Simulation summary

## InAlCl6 (space group C2)
HSE06+D3 results
remark: without LO-TO splitting
highest zone-center phonon frequency: 379 cm-1

## HgAlGaSe₂ (space group No. 12)
DFT-r2SCAN results
hole mass (harmonic mean over directions): 0.522 m_e
shear modulus (Hill average): 10.48 GPa
Young's modulus (Hill average): 26.69 GPa
highest zone-centre vibration of the computed cell: 398.7 cm⁻¹
energy of mixing from HgGa2Se2 and HgAl2Se2 in the C2/m structure: -16.78 meV/atom
Poisson's ratio (Hill average): 0.273

## SnTi2O (space group Cmmm)
OFR2 results
density of states within about 0.2 eV of the Fermi level: 0.365 states/eV per atom
mean Fermi velocity: 3.864 10⁵ m/s

## CsK2InCl6 (space group R-3)
BLYP results
mean electron effective mass: 0.87 m_e